PBE0-D3(BJ) on r²SCAN+rVV10 geometries gives the reaction Se-Se + CH3OH → Se-OCH3 + H-Se of one molecule with one Se-Se bond in amorphous GeSe2 (at one 2.35 Å bond picked as typical, with the attacked Se bonded to 1 Se and 1 Ge, and the leaving Se to 1 Se and 1 Ge at an angle of 100° to the bond) (remark: barely checked against measurements; a learned potential made the glass; probably about 0.2 eV too low, to judge by coupled cluster on molecules; the highest of 2 saddles) a transition-state energy (relative to the free gas and the empty glass) of 2.31 eV and an activation barrier (from the molecule's lowest state beside the bond) of 2.79 eV. HSE06-D3(BJ)//r²SCAN+rVV10 with a ωB97M-V cluster correction gives the etch step (*N)2(*NH)ZrF + HF(g) + H2O(g) → (*N)2ZrF2···*NH2 + H2O(g) (HF adding across the Zr-N back bond (to *NH), with H2O as the proton's relay; Zr in place of the reacting Si atom; the site also has a dative bond to *NH) on β-Si3N4(0001) with 6.0 NH2 and 6.0 NH per nm² (1.50 nm² cell) (remark: r2SCAN+rVV10 missed its lab check on barriers) a transition-state energy (relative to the separated reactants) of -0.72 eV and a reverse barrier (from the adsorbed products) of 1.32 eV. RPBE//r²SCAN+rVV10 predicts that the etch step (*O)3SiF + HCl(g) → (*O)2SiClF + *OH (HCl breaking the Si-O back bond) on NH2-terminated α-cristobalite SiO2(101) at 4.9 NH2 nm⁻² (lateral cell size: 1.63 nm²) (remark: r2SCAN+rVV10 missed its lab check on barriers; the surface is metastable, as it has a lower form) has a transition-state energy (relative to the separated reactants) of 1.48 eV and a reverse barrier of 0.38 eV. r²SCAN+rVV10 predicts that the reaction Si-O + H2S → Si-SH + H-O of one molecule with one Si-O bond in amorphous Si2N2O (at one 1.64 Å bond picked as typical, with the attacked Si bonded to 1 O and 3 N, and the leaving O to 2 Si at an angle of 133° to the bond) (remark: barely checked against measurements; a learned potential made the glass; probably about 0.2 eV too low, to judge by coupled cluster on molecules; the attacked bond doesn't fully break) has a transition-state energy (relative to the free gas and the empty glass) of 3.77 eV. PBE0-D3(BJ) on r²SCAN+rVV10 geometries gives the reaction Al-O + HBr → Al-Br + H-O of one molecule with one Al-O bond in Al2SiO5 (amorphous) (one scissile bond of 1.92 Å chosen for a low-energy transition state and product, 5 O around the attacked Al, 3 Al around the leaving O at 124° and 127° to the scissile bond) (remark: barely checked against measurements; a learned potential made the glass; probably about 0.2 eV too low, to judge by coupled cluster on molecules; the search is unsure in glasses with a metal) a transition-state energy (relative to the free gas and the empty glass) of -0.23 eV and an activation barrier (from the molecule's lowest state beside the bond) of 0.40 eV. PBE0-D3(BJ) on r²SCAN+rVV10 geometries gives the reaction Zn-O + CH3OH → Zn-OCH3 + H-O of one molecule with one Zn-O bond in InGaZnO4 (amorphous) (attack on Zn with 4 O ligands, at one bond of length 1.97 Å selected for a low TS, leaving O attached to 2 Zn and 2 In at 84°, 113° and 166° relative to the bond) (remark: barely checked against measurements; a learned potential made the glass; other bonds change too; probably about 0.2 eV too low, to judge by coupled cluster on molecules; the search is unsure in glasses with a metal; the highest of 2 saddles; a higher saddle may lie on the way) a transition-state energy (relative to the free gas and the empty glass) of 0.95 eV. r²SCAN+rVV10 predicts that the reaction Si-C + CH3OH → Si-OCH3 + H-C of one molecule with one Si-C bond in hydrogenated amorphous silicon carbide (SiC:H) with 42% H (modelled as Si40C44H60) (at one 1.88 Å bond picked as typical, with the attacked Si bonded to 3 C and 1 Si, and the leaving C to 2 H and 2 Si at angles of 101°, 113° and 116° to the bond) (remark: barely checked against measurements; the glass is a bond-switching model; probably about 0.2 eV too low, to judge by coupled cluster on molecules) has a transition-state energy (relative to the free gas and the empty glass) of 2.89 eV and an activation barrier (from the molecule's lowest state beside the bond) of 2.94 eV. r²SCAN on r²SCAN+rVV10 geometries gives the reaction Si-O + HBr → Si-Br + H-O of one molecule with one Si-O bond in amorphous SiOCN with 11% H (modelled as Si40O40N18C10H14) (mean over 3 typical bonds) (remark: barely checked against measurements; the glass is a bond-switching model; probably about 0.2 eV too low, to judge by coupled cluster on molecules; many such bonds gave no path; at some sites the attacked bond doesn't fully break; at some sites the search may have missed a lower form; at some sites a higher saddle may lie on the way) a transition-state energy (relative to the free gas and the empty glass) of 2.48 eV and an activation barrier (from the molecule's lowest state beside the bond) of 2.18 eV. r²SCAN on r²SCAN+rVV10 geometries predicts that the reaction As-As + HF → As-F + H-As of one molecule with one As-As bond in As2Se3 (amorphous) (one 2.52 Å bond taken as representative, with the attacked As bonded to 2 Se and 1 As and the leaving As bonded to 2 Se and 1 As at angles of 93° and 106° to the bond) (remark: barely checked against measurements; a learned potential made the glass; probably about 0.2 eV too low, to judge by coupled cluster on molecules; the highest of 3 saddles; a higher saddle may lie on the way) has a transition-state energy (relative to the free gas and the empty glass) of 1.52 eV and an activation barrier (from the molecule's lowest state beside the bond) of 1.49 eV. r²SCAN+rVV10 gives the reaction Si-O + HCl → Si-Cl + H-O of one molecule with one Si-O bond in La2Si2O7 (amorphous) (at one typical 1.69 Å bond of the attacked SiO4 unit, leaving O shared by 2 Si and 1 La, its other bonds at 90° and 135° to this one) (remark: barely checked against measurements; a learned potential made the glass; other bonds change too; probably about 0.2 eV too low, to judge by coupled cluster on molecules; the search is unsure in glasses with a metal; the highest of 3 saddles; leaves out any barrier to the bond's final parting; includes a lasting rearrangement of the glass) a transition-state energy (relative to the free gas and the empty glass) of 3.23 eV. PBE0-D3(BJ) on r²SCAN+rVV10 geometries gives the reaction Si-O + H2S → Si-SH + H-O of one molecule with one Si-O bond in borophosphosilicate glass (Si28B6P4O75, B:P:Si = 3:2:14) (one bond selected for low product energy, r = 1.6 Å, CN(attacked Si) = 4 O, CN(leaving O) = 1 B + 1 Si, angle at the leaving atom 140°) (remark: barely checked against measurements; the glass is a bond-switching model; probably about 0.2 eV too low, to judge by coupled cluster on molecules) a transition-state energy (relative to the free gas and the empty glass) of 2.05 eV and an activation barrier (from the molecule's lowest state beside the bond) of 2.43 eV. r²SCAN+rVV10 gives the etch step (*Ge)2(*GeI)GeI + Br(g) → (*Ge)2GeIBr + *GeI• (Br• breaking the Ge-Ge dimer bond) on dimer-reconstructed Ge(100)-(2×1) surface with each dimer atom capped by one I (in-plane supercell area: 1.28 nm2) (remark: this method missed its lab check on barriers; its electronic state is in doubt; semilocal DFT tends to lower or remove radicals' barriers; the etchant has already bound at the start; the saddle may be that of another motion; without the halogen atom's spin-orbit coupling) a transition-state energy (relative to the separated reactants) of -0.55 eV. r²SCAN on r²SCAN+rVV10 geometries gives the reaction Si-N + HCl → Si-Cl + H-N of one molecule with one Si-N bond in a-SiCN:H (21 at.% H, Si46N32C26H28) (at one 1.71 Å bond picked for a low transition state and as typical, with the attacked Si bonded to 1 H and 3 N, and the leaving N to 1 H and 2 Si at angles of 92° and 131° to the bond) (remark: barely checked against measurements; the glass is a bond-switching model; this glass's gap and easiest reactions may be those of defects; probably about 0.2 eV too low, to judge by coupled cluster on molecules; the highest of 2 saddles; the attacked bond doesn't fully break) a transition-state energy (relative to the free gas and the empty glass) of -0.11 eV and an activation barrier (from the molecule's lowest state beside the bond) of 0.19 eV.